{"formula": "gas-phase abstraction CuI + H → Cu + HI", "xc": "PBE0-D3(BJ)//ωB97X-D3(BJ)", "remark": "the same calculation in ωB97M-V missed its lab check on transition metals' reaction enthalpies", "enthalpy change of the reaction at 298 K [kJ mol⁻¹]": -24.4}
{"formula": "vapor-phase SiH4 addition to WOCl4 producing W(SiH3)(OH)Cl4", "xc": "PBE0-D3(BJ)//ωB97X-D3(BJ)", "remark": "not checked against measurements; a species has a lower, rearranged form", "enthalpy change of the reaction at 298 K [kJ mol⁻¹]": 54.9}
{"formula": "the gas-phase reaction Rh(C2H4)2(acac) → Rh(C2H4)2 + acac", "case": "acac: acetylacetonate", "xc": "ωB97M-V//PBE0-D3(BJ)", "remark": "not checked against measurements; unsure, as CCSD(T) disagrees", "reaction enthalpy ΔrH at T = 298 K [kJ mol⁻¹]": 351.1}
{"formula": "gas-phase reaction Al(CH3CH(CH2)CH3)Br2 → AlBr2 + CH3CH(CH2)CH3", "xc": "PBE0-D3(BJ)", "remark": "not checked against measurements", "reaction enthalpy ΔrH at T = 298 K [kJ mol⁻¹]": 312.3, "molar reaction entropy at 298 K, 1 bar [J/(mol K)]": 184}